orthorhombic Sn5Nb in Pmma, vanadium incorporated on the niobium sublattice, 1-in-4 replacement
functional: r2SCAN+SOC
N(E) within ~0.4 eV of EF: 0.471 states/eV per atom

tetragonal Mn3NbTi2 in P4/mmm
functional: DFT (r2SCAN)
N(E) within ~0.4 eV of EF: 0.987 states/eV per atom

trigonal VTiZrN3 in P3m1, carbon incorporated on the nitrogen sublattice (C_N) (next to 3 Ti and 3 V), 1-in-12 replacement
functional: DFT (PBEsol)
N(E) within ~0.4 eV of EF: 0.456 states/eV per atom

Ti2Ga in Cmcm
functional: optPBE-vdW
N(E) within ~0.4 eV of EF: 1.095 states/eV per atom

tetragonal Nb2TaTiN4 in P4mm, neutral niobium antisite on the titanium site (Nb_Ti), 32 atoms per supercell
functional: DFT (r2SCAN)
N(E) within ~0.4 eV of EF: 0.419 states/eV per atom

monoclinic Al2CuY in C2/m, neutral aluminum-site vacancy (V_Al), 36 atoms per supercell
functional: DFT (PBEsol)
N(E) within ~0.4 eV of EF: 0.556 states/eV per atom

monoclinic Ru5Nb3Ta2 in P2/m, hafnium incorporated on the tantalum sublattice (Hf_Ta), 1-in-6 replacement
functional: optB88-vdW
N(E) within ~0.4 eV of EF: 0.631 states/eV per atom

rhombohedral ZnPt2IrSc4 in R-3m
functional: DFT (PBEsol)
N(E) within ~0.4 eV of EF: 0.584 states/eV per atom

tetragonal Al4Ga3ZnLa2 in P-4m2
functional: HISS
N(E) within ~0.4 eV of EF: 0.320 states/eV per atom

La5Pb3Sb in P63/mcm
functional: DFT-LDA
N(E) within ~0.4 eV of EF: 0.850 states/eV per atom

Ru2PtNiAl4 in P4mm, Mn substituting for Ru (14-fold site), 1 in 8
functional: DFT (r2SCAN)
remark: doubtful
N(E) within ~0.4 eV of EF: 0.342 states/eV per atom
total spin magnetic moment of the cell: 3.62 μB

tetragonal SnIn6Ca in P4/mmm
functional: DFT (PBEsol)
remark: doubtful
N(E) within ~0.4 eV of EF: 0.427 states/eV per atom